Simulation summary

Crystal  Symmetry  Case  Theory  Remark  Result
β-Si3N4  P63/m  Os on Si's site, net spin 1 μB at charge -1 and 0 μB at charge -2, in a metastable form at charge -2  DD-r2SCAN  one charge is never the lowest (negative U); a lower electronic state was found  charge-state transition level (-/2-) referenced to the VBM 5.27 eV; charge-state transition level (-/2-) under the CBM 1.68 eV
amorphous SiO2 with 4.1 OH per nm²  -  reaction O-H* + AlEt3 → O-AlEt2* + C2H6 (AlEt3 = triethylaluminium) at a full inhibitor layer of (dimethylamino)trimethylsilane (bound by SiMe3(NMe2) + H* → SiC3H9* + C2H7N; 2.8 per nm²), less one molecule per cell,, 1.45 nm² cell  rev-vdW-DF2//r2SCAN+rVV10  not checked against measurements; one patch of a glass that a learned potential made; the slab has a lower form  saddle-point energy relative to the isolated reactants -0.24 eV; activation energy E$_{a}$ referenced to the adsorbed state 0.65 eV; E$_{TS}$(inhibited) − E$_{TS}$(uninhibited), each at its best site 0.64 eV; energy of the adsorbed products relative to the separated reactants -2.64 eV; energy of the separated products relative to the separated reactants -2.34 eV
Cl⁺ fragment ion production via e⁻ + CFClBr → CFBr + Cl⁺ + 2e⁻ in the gas phase  -  -  r2SCAN-D4//ωB97X-D3(BJ)  not checked against measurements  thermodynamic threshold energy at 0 K 15.86 eV
surface reaction CH$_{3}$CH$_{2}$CH$_{2}$CH$_{2}$_ads → CH$_{3}$CH$_{2}$CH$_{2}$CH_ads + H_ads on single-crystal W(110)  -  -  r2SCAN+rVV10//rev-vdW-DF2  the same calculation in rev-vdW-DF2 missed its lab check  E$_{a}$ from the adsorbed reactant 0.45 eV